{"formula": "Hf2Ge3SiN8", "sg": "#166", "xc": "SevenNet-l3i5 (machine-learned potential)", "remark": "doubtful: the cell and its end members may not have kept one structure", "mixing enthalpy with respect to R-3m Ge5SiN8 and R-3m Hf5SiN8 [meV per atom]": 141.6}